Simulation summary

Cs2PtI6 [No. 225] by DFT (PBE) => formation energy per atom -0.83 eV per atom